DFT results

Crystal & Space group & Case & Method & Remark & Result \\
\hline
trigonal W$_3$NbS$_4$Te$_4$ & P3m1 & - & LDA & doubtful & density of electronic states g(E) within roughly 0.4 eV on either side of the Fermi level 0.247 states/eV per atom \\
monoclinic ZrTiTa$_4$Si$_{12}$ & P2 & - & PBE & - & density of electronic states g(E) within roughly 0.4 eV on either side of the Fermi level 0.259 states/eV per atom \\
monoclinic Co$_3$Ni$_2$Si$_{10}$ & C2/m & -2% uniaxial deformation along [001] & PBEsol & - & density of electronic states g(E) within roughly 0.4 eV on either side of the Fermi level 0.209 states/eV per atom; strain energy 4.786 meV per atom; σ (uniaxial, tension positive) -6.054 GPa \\
rhombohedral CaNi$_4$O$_8$ & R-3m & -2.4% biaxial strain parallel to (0001) & LDA & doubtful & density of electronic states g(E) within roughly 0.4 eV on either side of the Fermi level 0.526 states/eV per atom; spin polarization near E$_F$ 37.44 % \\
MnFeNi6 & Cmmm & - & LDA & - & density of electronic states g(E) within roughly 0.4 eV on either side of the Fermi level 0.991 states/eV per atom; spin polarization near E$_F$ -12.47 %; maximum atom-resolved spin moment 3.013 Bohr magnetons \\
ω-WB$_2$ & - & -2.4% (10-10) biaxial strain, out-of-plane dimension fixed & PBEsol & - & density of electronic states g(E) within roughly 0.4 eV on either side of the Fermi level 0.250 states/eV per atom \\
orthorhombic AgZr$_2$ & Cmcm & - & LDA & - & density of electronic states g(E) within roughly 0.4 eV on either side of the Fermi level 1.129 states/eV per atom \\
monoclinic ZrSi$_2$Ge$_3$ & Cm & - & PBEsol & - & density of electronic states g(E) within roughly 0.4 eV on either side of the Fermi level 0.336 states/eV per atom \\